Calculated properties

We ran dielectric-dependent range-separated hybrid r2SCAN on interstitial Cl inside the layer in free-standing monolayer ZrNCl (β) (remark: the same atoms are lower as another defect; its charges may be different centres; such values missed their lab check) and found that its (0/-1) level relative to the valence band maximum is 2.99 eV, its (0/-1) level's depth below the conduction band minimum is 0.89 eV and its (0/-1) transition level referenced to vacuum is -4.97 eV. When a single adatom of W on Ta(110) with one quarter of its top-layer sites taken by Mn is calculated with RPBE (remark: not checked against measurements; the clean slab's structure differs between functionals; the added element's arrangement is assumed), the activation energy for adatom hopping along the easiest direction is 1.527 eV and the adatom–surface atom exchange barrier, E<sub>ex</sub> is 0.404 eV. We ran RPBE//r2SCAN+rVV10 on the reaction Al* + 3 F* + 2 CH3SH(g) → Al vacancy + AlF(SCH3)2(g) + 2 HF(g) at a top Al atom (originally bonded to 3 O and 3 F) on fluorinated α-Al2O3(0001), with 15.3 F per nm² (1.37 nm² cell) (remark: r2SCAN+rVV10 missed its lab check on which materials etch) and found that its ΔE<sub>rxn</sub> per atom removed (overall reaction) is 3.89 eV. When Sn on Hf's site next to interstitial Cu in monoclinic HfO2 (space group P21/c) (charge 0, spin 1/2, about C1 symmetry, nucleus: O with 3 Hf at 2.12 to 2.26 Å and 1 Sn at 2.21 Å, 2.21 Å from the atom with the most spin) is calculated with HSE (remark: this charge is never the stable one), the ¹⁷O A<sub>iso</sub> is -59.0 MHz, the axial component of the ¹⁷O hyperfine tensor, (A∥ − A<sub>iso</sub>)/2 is -7.11 MHz, the ¹⁷O quadrupolar coupling constant C<sub>Q</sub> is -1.93 MHz, the asymmetry parameter η is 0.19, the atomic spin population (Voronoi partitioning) is 0.055 electrons and the s-orbital spin population in the atom's PAW sphere is 0.006 electrons. When ZnEt2 adsorbed on GaN(0001), with H on three in four of the top Ga atoms (coverage 0.95 per nm², intact) is calculated with ωB97M-V//r2SCAN+rVV10 (remark: not checked against measurements; partly dissociated, with a bond stretched by over 18%; the slab has an unscreened polarization field; at best metastable, as a reacted form is lower in r2SCAN+rVV10; a bond of the surface opens), the adsorbate binding energy E<sub>b</sub> (more negative = stronger binding) is -1.63 eV. We ran r2SCAN molecular dynamics on the recoil ejection of TiO from the surface of initially bare TiN(100), then modified (N replaced by 2 O: 8.4 per nm²) (kick along the outward normal to the group TiO as a whole with ligands that it shared with its neighbours, which has 3 Ti-O and 1 O-Ti bonds to the surface and whose Ti lies 0.61 Å below the highest atom, 0.71 nm² cell at 0 K, one trajectory after a recoil of 13.89 eV) and found that its force pulling the TiO fragment back toward the surface at 93.9 fs is 1.33 eV/Å, its force pulling the TiO fragment back toward the surface at 127.59 fs is 0.57 eV/Å and its force pulling the TiO fragment back toward the surface at 172.5 fs is 0.24 eV/Å. We ran r2SCAN ΔSCF on HSE06 geometries on an O atom (bonded to 1 S at 1.67 Å, 1 Al at 2.01 Å and 1 In at 2.06 Å; bonded to the added S; 1.7 Å into the amorphous InGaZnO4 from the interface) at an O vacancy with added S (charge +2; 1.6 Å into the amorphous InGaZnO4 from the interface) in a stack of a-Al<sub>2</sub>O<sub>3</sub> on a-InGaZnO<sub>4</sub> (remark: atoms' shifts narrowly missed their lab check; one small model of the interface) and found that its O 1s core-level shift (CLS) referenced to the same atom in the defect-free cell is 3.25 eV. We ran r²SCAN on migration of the iodine interstitial in cubic Pd (space group #225) (highest-energy transition state of 3D migration, I neighboring 8 Pd, host Pd off-site) (remark: run without spin, though r2SCAN would give the crystal moments) and found that its partial charge on iodine from Bader analysis is 0.54 e and its I Bader volume is 16.6 Å3. When SiHF<sub>2</sub> on the (100) surface of iridium is calculated with rev-vdW-DF2 (remark: this method missed its lab check), the formation energy referenced to gas-phase HF, SiH<sub>4</sub> and H<sub>2</sub> is -3.84 eV. We ran rev-vdW-DF2 on the reaction Ru(cymene)(chd)* → Ru(cyclo[C(CH(CH2)(CH3))CHCHC(CH3)CHCH])(chd)* + H* on Ru(10-15) precovered with 0.6 cymene per nm² (1.69 nm² cell, chd: 1,3-cyclohexadiene, cymene: p-cymene) (remark: this method missed its lab check on clean surfaces' barriers; the search may have missed a lower arrangement of the layer) and found that its E<sub>TS</sub> − E(gas-phase reactant) is -4.52 eV and its E<sub>TS</sub>(covered) − E<sub>TS</sub>(clean), both relative to the gas phase is 0.45 eV. We ran rev-vdW-DF2 on the reaction Ni(dmap)2* → Ni(dmap)* + dmap* on Ni/Si-terminated NiSi(111) precovered with 5.2 Cl per nm² (1.54 nm² cell, dmap: 1-dimethylamino-2-propoxide) (remark: the layer rearranges into a higher form than its reference, and a lower one may exist; the search may have missed a lower arrangement of the layer; a lower path may have been missed) and found that its Ni-O separation at the saddle point for the dissociating bond is 2.48 Å, its magnitude of the TS imaginary frequency with the slab atoms held fixed is 24 1/cm, its net Bader charge on the adsorbate in the activated complex is -1.42 e and its ZPE difference between transition state and initial state is -0.02 eV. When the C-F pair (interstitial C and F off-centre on a vacant Rh site) in cubic Rh (space group #225) (108-site supercell, C–F distance 3.75 Å, no shared host neighbors, C coordinated by 6 Rh and F by 3 Rh) is calculated with RPBE on rescaled r2SCAN geometries (remark: not checked against measurements; may include binding to the vacancy beside F), the binding energy E<sub>b</sub> (positive values indicate an attractive interaction) is 0.257 eV.